Computed values

| formula | symmetry | system | functional | mean outward shift of the defect site's first shell of neighbours [Å] | largest shift of a host atom [Å] |
|---|---|---|---|---|---|
| In2GeSiO7 | Cm | neutral O vacancy (site 3 of 5), 33-atom cell | DFT-PBEsol | -0.369 | 0.545 |
| zincblende GaAs | - | neutral As$_{\mathrm{Ga}}$, cell size N$_{atoms}$ = 54 | DFT-PBE | 0.105 | 0.105 |
| GaAlPAs | Pmm2 | neutral As-on-P antisite, 32-atom cell | DFT-PBEsol | 0.067 | 0.069 |
| tetragonal BaMg$_4$Si$_3$ | No. 123 | neutral V$_{\mathrm{Si}}$ (8-fold site), cell size N$_{atoms}$ = 32 | DFT-PBE | -0.032 | 0.034 |
| orthorhombic ordered AlP$_{0.25}$As$_{0.5}$Sb$_{0.25}$ | No. 25 | neutral P$_{\mathrm{Sb}}$, cell size N$_{atoms}$ = 32 | DFT-PBEsol | -0.209 | 0.210 |
| tetragonal W$_2$B | No. 140 | neutral V$_{\mathrm{W}}$, 24-atom simulation cell, -2% equibiaxial strain parallel to (001) | DFT-PBE | -0.044 | 0.103 |
| monoclinic PdNiSi$_2$ | No. 11 | neutral V$_{\mathrm{Si}}$ (8-fold site), cell size N$_{atoms}$ = 32 | DFT-PBE | -0.004 | 0.156 |
| HfZrO4 | Pc | neutral Zr vacancy, 24-atom cell | DFT-PBEsol | 0.223 | 0.860 |